Computed values

Q: What does HSE06-D3(BJ)//r2SCAN+rVV10 give for the reaction [C4H10O3P]* + Ru(tmm)(CO)3 → [C4H10O3P]Ru(tmm)(CO)2* + CO (Ru(tmm)(CO)3 = tricarbonyl(trimethylenemethane)ruthenium) at a full inhibitor layer of butylphosphonic acid (bound by BuPO3H2 + OH* → PC4H10O3* + H2O; 3.4 per nm²) on a-SiO2 slab with 4.1 surface OH per nm² (supercell area of 1.45 nm²) (remark: not checked against measurements; an unconfirmed saddle; one patch of a glass that a learned potential made; the slab has a lower form)?
A: The TS energy relative to separated reactants is 1.20 eV and the Ea from the adsorbed state is 1.96 eV.